Formula & Symmetry & Case & Method & Remark & Orbital magnetoresistance with the field perpendicular to the current (three-axis average, field × mean free path = 100 T nm) [%] & Orbital magnetoresistance with the field perpendicular to the current (three-axis average, field × mean free path = 1000 T nm) [%] & Orbital Δρ/ρ (B ∥ I, three-axis average, Bℓ = 100 T nm) [%] & Orbital Δρ/ρ (B ∥ I, three-axis average, Bℓ = 1000 T nm) [%] \\
\hline
AgTe$_3$ & Im-3m & r2SCAN-optimized geometry & HSE06 + Boltzmann transport with a constant mean free path & not checked against measurements; without dispersion, so weakly bound layers or chains may lie too far apart; the lattice has imaginary phonons at 295 K in one or more functionals & 3.5 & 56 & 0.97 & 11 \\
hexagonal Laves phase Be$_2$Re & - & r2SCAN-optimized geometry & LAK + Boltzmann transport with a constant mean free path & not checked against measurements & 1.2 & 37 & 0.61 & 14 \\